Task: estimate the DFT (r2SCAN) result for the 180° domain wall on (010) in polar orthorhombic (Pca21) Hf0.5Zr0.5O2 (with the tetragonal pattern reversed and the polar layers shifted by half a cell, cations ordered in planes that alternate along c, at -2% biaxial strain across the polar axis) (remark: not checked against measurements).
Answer: change in polarization across the wall, with oxygen staying in its cation tetrahedron 117.6 μC/cm²